DFT results

Compound; Case; Method; Remark; Result
chlorinated monoclinic HfO2(-111), with 2.3 terminal Cl and 6.9 bridging Cl per nm²; reaction Mo(PhEt)2 → Mo(PhEt)* + PhEt (Mo(PhEt)2 = bis(ethylbenzene)molybdenum), 1.31 nm² cell; optB88-vdW//r²SCAN+rVV10; "not checked against measurements; includes the strain of a crowded layer"; "reaction energy before product desorption, relative to the separated reactants 0.05 eV; ΔE_rxn (separated reactants → separated products) 0.86 eV; energy required to desorb the gaseous product 0.82 eV"
amorphous SiO2 with 4.1 OH per nm²; "reaction O-[C5H10F3Si]* + HfCl4 → O-HfCl3* + [C5H10F3Si]Cl at a full inhibitor layer of (dimethylamino)dimethyl(3,3,3-trifluoropropyl)silane (bound by SiMe2(C2H4CF3)(NMe2) + H* → SiC5H10F3* + C2H7N; 2.1 per nm²), less one molecule per cell,, 1.45 nm² cell, gas at 10 Pa"; transition-state theory on optB88-vdW//r²SCAN+rVV10; "not checked against measurements; one patch of a glass that a learned potential made; the slab has a lower form; with estimated vibrations"; log10(k/s⁻¹) from the adsorbed state at 250 °C 0.7
bare TiN(100); "reaction [C3H5O]* + Ru(tmm)(CO)3 → [C3H5O]Ru(tmm)(CO)2* + CO (Ru(tmm)(CO)3 = tricarbonyl(trimethylenemethane)ruthenium) at a full inhibitor layer of acetone (bound by acetone → C3H5O* + ½ H2; 3.4 per nm²), less one molecule per cell,, 1.78 nm² cell, gas at 10 Pa"; transition-state theory on r²SCAN+rVV10; "not checked against measurements; with estimated vibrations"; "Arrhenius parameter E_a for the rate constant from the adsorbed state at 250 °C 1.51 eV; log10 of the forward prefactor in s⁻¹ at 250 °C, with the adsorbed state as the initial state 13.1; log10(k/s⁻¹) from the adsorbed state at 250 °C -1.4; log10 k_r (reverse reaction, k_r in s⁻¹) at 250 °C 8.4; activation energy from the local Arrhenius slope for gaseous product desorption at 250 °C 0.35 eV; lg(A/s⁻¹), desorption of the gaseous product, T = 250 °C 16.1"
bare W(110); "reaction Zr(NMe2)4 → Zr(NMe2)3* + NMe2* (Zr(NMe2)4 = tetrakis(dimethylamido)zirconium) at a full inhibitor layer of butanethiol (bound by BuSH → C4H9S* + ½ H2; 6.1 per nm²), 1.48 nm² cell, gas at 10 Pa"; transition-state theory on r²SCAN+rVV10; "not checked against measurements; a surface atom is drawn up, over an unknown barrier; from a constrained structure, not a true saddle; with estimated vibrations"; "log10 of the forward prefactor in s⁻¹ at 250 °C, with the adsorbed state as the initial state 8.4; log10(k/s⁻¹) from the adsorbed state at 250 °C -72.6"